trigonal AlAsGa₂P₂ [P3̄m1], at 3 GPa | optPBE-vdW | average volume per atom: 17.5 A^3/atom
orthorhombic Mg₃CdO₄ (magnesium cadmium oxide) [Pmmm] | r²SCAN+D3(BJ) | average volume per atom: 10.3 A^3/atom